Computed values

r²SCAN+rVV10 gives the reaction B-O + HBr → B-Br + H-O of one molecule with one B-O bond in amorphous Si<sub>28</sub>B<sub>6</sub>P<sub>4</sub>O<sub>75</sub> (BPSG, 3 B : 2 P : 14 Si) (at one 1.35 Å bond picked for a low product, with the attacked B bonded to 3 O, and the leaving O to 1 B and 1 Si at an angle of 134° to the bond) (remark: the glass is a bond-switching model; the attacked bond doesn't fully break) a ZPE(TS) − ZPE(free gas) − ZPE(empty glass) of 0.11 eV and a zero-point vibrational energy correction to the reaction energy (isolated molecule and bare glass as reactants) of 0.08 eV.